Q: What does PBE+U give for Ag3Cr2NiO6 (silver chromium nickel oxide) (space group C2/m)?
A: The cell length a is 5.282 angstrom, the lattice parameter b is 9.138 angstrom, the unit-cell edge length c is 6.403 angstrom and the β (conventional cell) is 105.9 °.

Q: What does PBE+U give for Na5FeO4 (sodium iron oxide) (space group Pmmn)?
A: The cell length a is 7.230 angstrom, the lattice parameter b is 7.473 angstrom and the unit-cell edge length c is 5.477 angstrom.

Q: What does DFT-PBE give for Sr2CoWS6 (strontium cobalt tungsten sulfide) (space group Fm-3m) (at 8 GPa)?
A: The cell length a is 9.128 angstrom, the calculated density is 5.330 g/cm³ and the avg. NN distance rNN is 2.441 angstrom.

Q: What does DFT (r2SCAN) give for InGa2As3 (indium gallium arsenide) (space group Imm2)?
A: The cell length a is 4.103 angstrom, the lattice parameter b is 12.32 angstrom, the unit-cell edge length c is 5.828 angstrom, the calculated density is 5.399 g/cm³ and the avg. NN distance rNN is 2.481 angstrom.